Computed values

r2SCAN run on Ir4Rh5Ni (space group P4/mmm), (110) surface, 5.7 Å film finished: density of states within about 0.2 eV of the Fermi energy = 1.375 states/eV per atom, degree of spin polarisation around E_F = -4.76 %, maximum site-projected spin moment = 0.892 Bohr magnetons
HISS run on BaCaBiBr (space group R-3m), neutral Br-on-Bi antisite, 32-atom cell (remark: doubtful: the moment doesn't fit the electron count, so bands are partly filled on this k-mesh) finished: calculated widest gap in the density of states around E_F = 1.802 eV, calculated HOMO-LUMO energy gap ΔE_HL = 0.000 eV, net magnetic moment of the simulation cell (spin only) = 1.75 Bohr magnetons, maximum site-projected spin moment = 0.062 Bohr magnetons
HSE06 run on orthorhombic Sn2Co2Cu (space group Pmma), Al-for-Sn substitution (Al_Sn) (6-fold site), 12.5% Al doping finished: density of states within about 0.4 eV of the Fermi energy = 0.205 states/eV per atom, degree of spin polarisation around E_F = 14.73 %, net magnetic moment of the simulation cell (spin only) = 9.65 Bohr magnetons, maximum site-projected spin moment = 1.618 Bohr magnetons
r²SCAN+rVV10 run on CaInO2Cl (space group C2/m), neutral In vacancy, 30-atom cell, from the pure elements finished: defect formation energy = 9.02 eV
r2SCAN run on rhombohedral Ca3NTe (space group R-3m), Br-for-Te substitution (Br_Te), 1/7 substitution finished: density of states within about 0.4 eV of the Fermi energy = 0.361 states/eV per atom
HSE06 run on zircon-type hafnium orthosilicate, Re-for-Hf substitution (Re_Hf), 1/8 substitution (remark: doubtful) finished: calculated widest gap in the density of states around E_F = 2.288 eV [experiment: undoped HfSiO4 (amorphous): band gap 6.0 eV]
optB88-vdW run on cubic Al12W (space group Im-3) (remark: doubtful) finished: density of states within about 0.4 eV of the Fermi energy = 0.319 states/eV per atom
LDA+U run on KNa2NiO2 (space group I4/mmm) (remark: doubtful: the average over energy may be far from the value at the Fermi level itself, and can even change the other way) finished: density of states within about 0.4 eV of the Fermi energy = 0.447 states/eV per atom
GLLB-SC run on monoclinic ordered Ga0.4Al0.6P (space group C2), (100) surface, d_slab = 8.6 Å finished: calculated bandgap energy = 1.53 eV
r2SCAN run on tetragonal Na2RbCsSe2 (space group P4mm) finished: average volume per atom = 32.4 Å^3/atom
PET-MAD-S 1.6 (machine-learned potential) run on rhombohedral Cu6Pt (space group R-3m) finished: average volume per atom = 12.2 Å^3/atom
HSE06 run on hexagonal Bi2In2Ca (space group P63/mmc), La-for-Ca substitution (La_Ca), 1/6 substitution (remark: doubtful: it includes the strain energy of another functional's geometry) finished: substitutional energy = 0.08 eV